Task: estimate the r2SCAN+rVV10 result for a free-standing (001) film of 6 cation layers cut from monoclinic (P21/c) Hf0.5Zr0.5O2 (Hf and Zr in alternate planes, 2×1 cell, bare, doped with 1 N for O and 1 F for O per 53 Å² cell, dopants in the second cation layer at the face with the lower vacuum level before doping) (remark: not checked against measurements; the k-mesh can miss a band edge).
Answer: IP (face with the higher vacuum level prior to doping) 8.02 eV, surface ionization energy, face with the lower undoped-film vacuum level 7.14 eV, χ at the face whose vacuum level was higher before doping 4.10 eV, electron affinity on the side that had the lower vacuum level in the undoped film 3.22 eV and computed band gap (counting any surface states) 3.92 eV

Q: What does r2SCAN+rVV10 give for a free-standing (101) slab of polar orthorhombic (Pca21) ZrO<sub>2</sub> with 8 cation layers (c-axis polarization, NH-for-O substitution on both sides of the slab (3 per side, cell area 37 Å²)) (remark: not checked against measurements; it may have no barrier to the lower form; sensitive to the arrangement of H; only metastable; the k-mesh can miss a band edge)?
A: The ionization potential (IP) on the positive-polarization side is 3.94 eV, the ionization energy of the negative polar surface is 5.48 eV, the depth of the conduction band minimum below the vacuum level of the positive polar face is 1.21 eV, the electron affinity (EA) on the face with negative polarisation charge is 2.75 eV and the computed band gap (counting any surface states) is 2.73 eV.

Q: What does one-shot HSE06 on r2SCAN+rVV10 orbitals and geometries give for a free-standing (100) slab of polar orthorhombic (Pca21) Hf<sub>0.5</sub>Zr<sub>0.5</sub>O<sub>2</sub> with 6 cation layers (spontaneous polarization along c, alternate-plane Hf/Zr ordering, 1×2 surface cell, unterminated, 1 Be_Hf and 1 V_O in a 51 Å² cell, dopants in the central cation layers) (remark: not checked against measurements; the doped film is only metastable; the k-mesh can miss a band edge)?
A: The IP (face with the higher vacuum level prior to doping) is 8.36 eV, the surface ionization energy, face with the lower undoped-film vacuum level is 7.55 eV, the χ at the face whose vacuum level was higher before doping is 3.90 eV, the electron affinity on the side that had the lower vacuum level in the undoped film is 3.09 eV and the computed band gap (counting any surface states) is 4.46 eV.

Task: estimate the one-shot HSE06 on r2SCAN+rVV10 orbitals and geometries result for a free-standing (001) slab of polar orthorhombic (Pca21) ZrO<sub>2</sub> with 6 cation layers (polarization along c, 1×2 surface cell, positive and negative polar surfaces bearing 2 OH⁻ and 2 H⁺ respectively, La-doped (2 on Zr sites, with 1 O vacancy, per 53 Å² cell), dopants in the surface cation layer on the negative side) (remark: not checked against measurements; sensitive to the arrangement of H; the k-mesh can miss a band edge).
Answer: ionization potential (IP) on the positive-polarization side 7.38 eV, ionization energy of the negative polar surface 6.01 eV, depth of the conduction band minimum below the vacuum level of the positive polar face 2.19 eV, electron affinity (EA) on the face with negative polarisation charge 0.82 eV and computed band gap (counting any surface states) 5.19 eV

Q: What does r2SCAN+rVV10 give for a free-standing (001) film of 6 cation layers cut from antipolar orthorhombic (Pbca) Hf0.5Zr0.5O2 (indexed on a 10.0 × 5.2 × 5.1 Å cell, Hf and Zr in alternate planes, bare, doped with 1 Ti for Hf per 53 Å² cell, dopants in the middle layers) (remark: not checked against measurements; the k-mesh can miss a band edge)?
A: The ionization energy averaged over both surfaces is 7.06 eV, the E<sub>vac</sub> − E<sub>CBM</sub> averaged over both faces is 3.92 eV and the computed band gap (counting any surface states) is 3.15 eV.

Task: estimate the one-shot HSE06 on r2SCAN+rVV10 orbitals and geometries result for a slab model of the monoclinic ZrO<sub>2</sub> (001) surface (P21/c, free-standing, 6 cation layers) (2×1 cell, bare, 1 Be and 1 V_O per 54 Å² cell with Be substituted for Zr, dopants in the middle layers) (remark: not checked against measurements; the doped film is only metastable; the k-mesh can miss a band edge).
Answer: depth of the valence band maximum below the higher of the two surface vacuum levels 8.92 eV, ionization energy of the surface with the lower vacuum level 8.65 eV, electron affinity referenced to the higher of the slab's two vacuum levels 3.76 eV, lower-vacuum-level-side electron affinity 3.50 eV and computed band gap (counting any surface states) 5.15 eV

Q: What does one-shot HSE06 on r2SCAN+rVV10 orbitals and geometries give for a slab model of the monoclinic Hf<sub>0.5</sub>Zr<sub>0.5</sub>O<sub>2</sub> (-111) surface (P21/c, free-standing, 6 cation layers) (Hf/Zr alternating planes, bare surfaces, 1 Ca_Hf and 1 V_O per 44 Å² cell, dopants in the central layers) (remark: not checked against measurements; the k-mesh can miss a band edge)?
A: The depth of the valence band maximum below the higher of the two surface vacuum levels is 7.60 eV, the ionization energy of the surface with the lower vacuum level is 7.46 eV, the electron affinity referenced to the higher of the slab's two vacuum levels is 2.95 eV, the lower-vacuum-level-side electron affinity is 2.81 eV and the computed band gap (counting any surface states) is 4.65 eV.

Q: What does r2SCAN+rVV10 give for an unsupported 5-cation-layer HfO<sub>2</sub> (211) slab cleaved from the antipolar Pbca phase (both surfaces with 4 × (2 F in place of one O) per 89 Å² cell each, indexed to a 10.0 Å × 5.2 Å × 5.0 Å cell) (remark: the same calculation in HSE06 missed its lab check; the k-mesh can miss a band edge)?
A: The IE from the bulk valence band edge (two-face mean) is 8.37 eV.

Q: What does r2SCAN+rVV10 give for a free-standing (001) slab of polar orthorhombic (Pca21) Hf<sub>0.5</sub>Zr<sub>0.5</sub>O<sub>2</sub> with 6 cation layers (c-axis polar, Hf and Zr planes alternating, (1×2) cell, 2 OH⁻ adsorbed at the positive polar face and 2 H⁺ at the negative polar face, 2 Lu substituted for Hf and 1 O vacancy in each 53 Å² cell, dopants in the first cation layer of the negative polar face) (remark: not checked against measurements; sensitive to the arrangement of H; the k-mesh can miss a band edge; 4f levels left out)?
A: The ionization potential (IP) on the positive-polarization side is 6.66 eV, the ionization energy of the negative polar surface is 5.64 eV, the depth of the conduction band minimum below the vacuum level of the positive polar face is 2.72 eV, the electron affinity (EA) on the face with negative polarisation charge is 1.71 eV and the computed band gap (counting any surface states) is 3.94 eV.

Q: What does one-shot HSE06 on r2SCAN+rVV10 orbitals and geometries give for a substrate-free cubic CeO<sub>2</sub> film (Fm-3m fluorite phase, (110) orientation, 8 cation layers) (after adsorption of 2 HCl per 42 Å² on each of the two surfaces) (remark: this method missed its lab check; sensitive to the arrangement of H; the k-mesh can miss a band edge)?
A: The bulk-referenced ionization potential on the side with the higher vacuum level is 8.35 eV and the ionisation potential from the bulk valence band maximum at the lower-vacuum-level face is 8.15 eV.

Task: estimate the one-shot HSE06 on r2SCAN+rVV10 orbitals and geometries result for a free-standing (110) film of 6 cation layers cut from rutile (P42/mnm) TiO2 (2×1 cell, bare, doped with 2 Y for Ti and 1 O vacancy per 38 Å² cell, dopants in the outermost cation layer) (remark: not checked against measurements; includes a lasting rearrangement of the host; the k-mesh can miss a band edge).
Answer: ionisation energy I for the face near the dopant sites 7.69 eV and ionization energy at the surface far from the dopants 8.27 eV